Calculated properties

With r2SCAN meta-GGA, we obtain for Ag2Au6Sn in C2/m, #12 a resistivity times mean free path along worst axis of 13.0 ×10⁻¹⁶ Ω m².
With r2SCAN meta-GGA, we obtain for Pt2MnAl in P4/mmm, #123 a resistivity times mean free path along worst axis of 26.8 ×10⁻¹⁶ Ω m².
With r2SCAN meta-GGA, we obtain for Fe5RhIr2 in I4/mmm, #139 a resistivity times mean free path along worst axis of 18.5 ×10⁻¹⁶ Ω m² and a spin polarisation of current of 77 %.
With r2SCAN meta-GGA, we obtain for ScZrTiAl in P4/nmm, #129 a resistivity times mean free path along worst axis of 28.2 ×10⁻¹⁶ Ω m².
With r2SCAN meta-GGA, we obtain for WMoNiRu in Pmmm a resistivity times mean free path along worst axis of 8.67 ×10⁻¹⁶ Ω m².
With r2SCAN meta-GGA, we obtain for CaAuAl in P4/nmm a resistivity times mean free path along worst axis of 42.0 ×10⁻¹⁶ Ω m².
With r2SCAN meta-GGA, we obtain for Ti4AlSn in C2/m a resistivity times mean free path along worst axis of 55.1 ×10⁻¹⁶ Ω m².
With r2SCAN meta-GGA, we obtain for Ti2Ta4Ga3C3 in C2/c, #15 a resistivity times mean free path along worst axis of 23.8 ×10⁻¹⁶ Ω m².
With r2SCAN meta-GGA, we obtain for Ca2Ni3SnGe in Pmma, #51 a resistivity times mean free path along worst axis of 81.2 ×10⁻¹⁶ Ω m².
With r2SCAN meta-GGA, we obtain for LaPt10Bi in Pmmm, #47 a resistivity times mean free path along worst axis of 17.4 ×10⁻¹⁶ Ω m².
Calculations on Hf4InGaC2 in P-6m2 with r2SCAN meta-GGA yield a resistivity times mean free path along worst axis of 88.7 ×10⁻¹⁶ Ω m².
With r2SCAN meta-GGA, we obtain for ZrNbGe in I4/mmm a resistivity times mean free path along worst axis of 20.1 ×10⁻¹⁶ Ω m².
With r2SCAN meta-GGA, we obtain for Ti3V3Sb2 in R32, #155 a resistivity times mean free path along worst axis of 25.4 ×10⁻¹⁶ Ω m².
Calculations on Ca2Au4Zn3Al in P-4m2, #115 with r2SCAN meta-GGA yield a resistivity times mean free path along worst axis of 24.7 ×10⁻¹⁶ Ω m².
Calculations on CaSnGe in Cmcm, #63 with r2SCAN meta-GGA yield a resistivity times mean free path along worst axis of 27.9 ×10⁻¹⁶ Ω m².
With r2SCAN meta-GGA, we obtain for FeNi3Pt12 in P4/mmm, #123 a resistivity times mean free path along worst axis of 9.31 ×10⁻¹⁶ Ω m² and a spin polarisation of current of 30 %.